Simulation summary

With r2SCAN meta-GGA, we obtain for barium lead arsenide (BaPbAs) (No. 129) a formation energy of -0.9 eV/atom. Calculations on lead lanthanum iodide (PbLa4I5) (No. 12) with r2SCAN meta-GGA yield a formation energy of -1.4 eV/atom. Calculations on Li2BaEuF6 (Fm-3m) with r2SCAN meta-GGA yield a formation energy of -3.7 eV/atom. With r2SCAN+D4, we obtain for hafnium zirconium oxide (Hf2ZrO6) (No. 162) a formation energy of -3.5 eV/atom. With r2SCAN meta-GGA, we obtain for cadmium cobalt oxide (Cd2Co3O8) (No. 12) a formation energy of -1.2 eV/atom. With r2SCAN meta-GGA, we obtain for barium iron oxide (Ba2Fe2O5) (No. 5) a formation energy of -2.3 eV/atom. With r2SCAN meta-GGA, we obtain for the Mn-Be compound Mn2Be17 (No. 166) a formation energy of -0.1 eV/atom. With DFT (PBE), we obtain for the Rb-Au compound RbAu2 (No. 227) a formation energy of -0.2 eV/atom. Calculations on the Y-Zr-Rh compound Y3ZrRh4 (No. 123) with r2SCAN meta-GGA yield a formation energy of -0.9 eV/atom. Calculations on bismuth gold telluride (BiAuTe) (No. 15) with r2SCAN+rVV10 yield a formation energy of -0.1 eV/atom. Calculations on K2Ni(CO3)2 (R-3m) with r2SCAN meta-GGA yield a formation energy of -1.7 eV/atom. With r2SCAN meta-GGA, we obtain for samarium magnesium copper antimonide (SmMg2Cu2Sb3) (No. 156) a formation energy of -0.6 eV/atom. With r2SCAN meta-GGA, we obtain for the Sc-Pt-In compound ScPt2In (No. 139) a formation energy of -1.0 eV/atom. With r2SCAN meta-GGA, we obtain for the Hf-In compound Hf2In5 (No. 127) a formation energy of -0.3 eV/atom. With r2SCAN meta-GGA, we obtain for the Sr-Rh-Ag compound Sr2RhAg (No. 225) a formation energy of -0.2 eV/atom. Calculations on TaTe2Br6 (P-1) with r2SCAN+rVV10 yield a formation energy of -0.7 eV/atom. Calculations on iron gallium germanide (Fe2GaGe) (No. 139) with r2SCAN meta-GGA yield a formation energy of 0.1 eV/atom. Calculations on V2OsIr2Zn (P-4m2) with r2SCAN meta-GGA yield a formation energy of -0.4 eV/atom. With r2SCAN+rVV10, we obtain for ThNTe (P4/nmm) a formation energy of -1.6 eV/atom. Calculations on the Pd-Ag-Zn-Sn compound Pd5Ag2ZnSn2 (No. 166) with r2SCAN meta-GGA yield a formation energy of -0.4 eV/atom. Calculations on Heusler Rh2MnSn (Fm-3m) with r2SCAN meta-GGA yield a formation energy of -0.6 eV/atom. Calculations on UTiB4 (P6/mmm) with r2SCAN meta-GGA yield a formation energy of -0.9 eV/atom. With DFT (PBE), we obtain for KLaTe2 (P63/mmc) a formation energy of -1.5 eV/atom. Calculations on Ra2BiO4 (I4/mmm) with r2SCAN meta-GGA yield a formation energy of -2.1 eV/atom. With r2SCAN+rVV10, we obtain for HgBrCl (No. 62) a formation energy of -0.7 eV/atom. Calculations on strontium zirconium titanium oxide (SrZrTiO5) (No. 31) with r2SCAN meta-GGA yield a formation energy of -3.4 eV/atom. Calculations on Cu(AsF6)F (No. 74) with r2SCAN+rVV10 yield a formation energy of -2.2 eV/atom. With r2SCAN+rVV10, we obtain for gallium iridium selenide (Ga3IrSe3) (No. 8) a formation energy of -0.6 eV/atom. With r2SCAN meta-GGA, we obtain for lithium chromium oxide (Li2CrO3) (No. 70) a formation energy of -2.3 eV/atom. With r2SCAN meta-GGA, we obtain for the Sc-Mg-Au-Ga compound Sc2MgAu4Ga2 (No. 38) a formation energy of -0.7 eV/atom. With r2SCAN+rVV10, we obtain for silver tantalum chloride (AgTaCl7) (No. 2) a formation energy of -1.3 eV/atom. With DFT (PBE), we obtain for the Lu-Pd-Ga compound LuPd2Ga (No. 225) a formation energy of -0.8 eV/atom.